Calculated properties

Rh(cod)Cp adsorbed on Rh(111) precovered with 5.1 H per nm², 1.57 nm² cell, cod: 1,5-cyclooctadiene; RPBE//rev-vdW-DF2 (remark: the same calculation in rev-vdW-DF2 missed its lab check on clean surfaces); formation energy (against Rh(cod)Cp(g)) 0.29 eV; change in E_ads with respect to the pristine surface (positive = less strongly bound) 0.11 eV
TaCp(NH)(CO) adsorbed on N-terminated ε-TaN(10-11); r2SCAN+rVV10//rev-vdW-DF2 (remark: the same calculation in rev-vdW-DF2 missed its lab check); E_form (ref. Ta(s), CH4(g), H2O(g), NH3(g), H2(g)) 3.17 eV
MoCp(CO)(NO) adsorbed on Mo(321); rev-vdW-DF2 (remark: this method missed its lab check; some starts fell apart, so it may be short-lived); E_form (ref. Mo(s), CH4(g), H2O(g), NH3(g), H2(g)) 4.71 eV
substitutional Si on the C site near the SiO2/4H-SiC(11-20) interface, 6.8 Å into the 4H-SiC from interface 2, at a site bonded to 4 Si, Fermi level at the VBM of 4H-SiC, against Si and graphite; HISS (remark: one site in one model; not checked against measurements); formation energy (q = +2) 3.92 eV; formation energy (q = +1) 3.84 eV; formation energy (q = 0) 4.26 eV
CH3CHCH adsorbed on NiSi(111) exposing both Ni and Si atoms; RPBE//rev-vdW-DF2 (remark: the same calculation in rev-vdW-DF2 missed its lab check); ΔE_form (ref. CH4(g) and H2(g)) 2.41 eV
ring-C5 adsorbed on Ru(0001), ring-C5: a ring of bare carbon atoms; RPBE//rev-vdW-DF2 (remark: the same calculation in rev-vdW-DF2 missed its lab check); ΔE_form (ref. CH4(g) and H2(g)) 10.56 eV
O interstitial defect in a low-density amorphous InGaZnO4 network (5.53 g cm⁻³), at a site where it rests at charge 0 as a peroxide ion, with O bonded to Ga at 1.91 Å, Zn at 2.02 Å, and O bonded to Zn at 1.90 Å, In at 2.20 Å, Fermi level at the conduction band minimum, against ½O2; DD-PBE0 (remark: a learned potential made the glass; not checked against measurements, and a related check on crystals missed; a single hole may be bound too weakly; one site in one model; includes a lasting rearrangement of the glass; a lower form of another sort isn't counted); defect formation energy, q = -1 -0.11 eV
MoCp adsorbed on Si-terminated Mo3Si(110); optB88-vdW//rev-vdW-DF2 (remark: the same calculation in rev-vdW-DF2 missed its lab check); E_form (ref. Mo(s), CH4(g), H2(g)) 4.24 eV
CH2C(CH)C(CH2)CH2 adsorbed on Ru/Si-terminated CsCl-type RuSi(110); rev-vdW-DF2 (remark: this method missed its lab check); ΔE_form (ref. CH4(g) and H2(g)) 6.52 eV
Al(CH3CH(CH2)CH3)3F adsorbed on the Al/Rh-terminated RhAl(110) surface; RPBE//rev-vdW-DF2 (remark: the same calculation in rev-vdW-DF2 missed its lab check); energy of formation from Al(s), CH4(g), HF(g) and H2(g) 8.96 eV
Ir(c-C(CHCH3)CHCHCHCH)(CO)2 adsorbate on the (111) facet of Ir; optB88-vdW//rev-vdW-DF2 (remark: the same calculation in rev-vdW-DF2 missed its lab check); energy of formation from Ir(s), CH4(g), H2O(g) and H2(g) 7.56 eV
SiH2N(CH3)2* on Si-terminated PtSi(011) (setting with b < a < c); RPBE//rev-vdW-DF2 (remark: the same calculation in rev-vdW-DF2 missed its lab check); formation energy with CH4(g), NH3(g), SiH4(g) and H2(g) as reference species 1.37 eV
oxygen vacancy (V_O) close to the interface between amorphous HfO2 and amorphous InGaZnO4, 0.7 Å from interface 2 in a-HfO2, coordinated by 2 Hf and 1 Zn, EF at the a-InGaZnO4 VBM, chemical potential referenced to O2 molecules; HSE06 (remark: one site in one model; not checked against measurements); formation energy (q = 0) 4.79 eV
absorbed moisture (a single H2O, molecular or as two -OH groups) in amorphous indium-gallium-zinc oxide with a metal atom ratio of 3:1:2, at a site beside a void where it rests at charge 0 as two hydroxyls, with O bonded to Ga at 2.10 Å, In at 2.31 Å, In at 2.42 Å, and O bonded to Ga at 1.93 Å, In at 2.12 Å, Zn at 2.40 Å, Fermi level at the conduction band minimum, against water vapour; DD-PBE0 (remark: a learned potential made the glass; not checked against measurements, and a related check on crystals missed; without dispersion; one site in one model; includes a lasting rearrangement of the glass); defect formation energy, q = 0 -0.89 eV
CCCHCO/W(110); RPBE//rev-vdW-DF2 (remark: the same calculation in rev-vdW-DF2 missed its lab check); formation energy E_f with respect to gaseous CH4, H2O and H2 4.61 eV
RuI adsorbed on the (100) facet of RuAl with Al as the terminating layer; optB88-vdW//rev-vdW-DF2 (remark: the same calculation in rev-vdW-DF2 missed its lab check); E_form (ref. Ru(s), HI(g), H2(g)) -1.02 eV